trigonal TiPtS₂Se₂ (P3m1), on the lattice of ZrPtS2Se2 by LDA (remark: doubtful) → density of states within about 0.2 eV of the Fermi level 0.356 states/eV per atom
cubic PbSrRu₂O₆ (Fm3̄m), on the lattice of BaSrRu2O6 by BLYP → density of states within about 0.2 eV of the Fermi level 0.473 states/eV per atom, spin polarisation near the Fermi level 7.56 %, largest spin moment on one atom 1.131 μB
monoclinic FeNiP₂Br₂ (Pm), at 6 GPa by PBEsol → density of states within about 0.2 eV of the Fermi level 0.535 states/eV per atom
full-Heusler CrCo₂Al, +1.5% biaxial strain in the (111) plane, other dimensions held by LDA → density of states within about 0.2 eV of the Fermi level 1.079 states/eV per atom, mean Fermi velocity 1.187 10⁵ m/s, spin polarisation near the Fermi level 96.75 %, largest spin moment on one atom 1.400 μB
tetragonal TaTiN₂ (P4/mmm), +0.8% biaxial strain in the (001) plane by r2SCAN → density of states within about 0.2 eV of the Fermi level 0.428 states/eV per atom, mean Fermi velocity 8.661 10⁵ m/s, energy relative to the unstrained cell 3.037 meV/atom, mean in-plane stress, positive in tension 6.057 GPa
L10 NiFe by PBEsol → density of states within about 0.2 eV of the Fermi level 0.636 states/eV per atom, mean Fermi velocity 4.566 10⁵ m/s, spin polarisation near the Fermi level -31.93 %, shear modulus (Hill average) 101.2 GPa, Young's modulus (Hill average) 260.6 GPa, elastic constant C11 385.0 GPa
cubic YScIr₄ (F4̄3m) by PBEsol → density of states within about 0.2 eV of the Fermi level 0.638 states/eV per atom
WRe (Cmmm), -1% biaxial strain in the (100) plane by r2SCAN → density of states within about 0.2 eV of the Fermi level 0.737 states/eV per atom, mean Fermi velocity 7.607 10⁵ m/s, energy relative to the unstrained cell 4.775 meV/atom, mean in-plane stress, positive in tension -5.068 GPa
cubic Cu₂AuBi (F4̄3m) by PBE (remark: doubtful: the k-mesh, or the interpolation on it, may be too coarse) → density of states within about 0.2 eV of the Fermi level 0.470 states/eV per atom, mean Fermi velocity 7.413 10⁵ m/s
cubic LaPbAlNbO₆ (F4̄3m), +2% biaxial strain in the (111) plane by PBE+rVV10L → density of states within about 0.2 eV of the Fermi level 0.495 states/eV per atom
hexagonal AuBeSb (P6₃mc) by PBE → density of states within about 0.2 eV of the Fermi level 0.133 states/eV per atom
monoclinic Sb₂Te₃ (antimony telluride) (C2/c), at 2 GPa by rev-vdW-DF2 (remark: doubtful) → density of states within about 0.2 eV of the Fermi level 0.384 states/eV per atom, enthalpy relative to the R-3m structure 105.6 meV/atom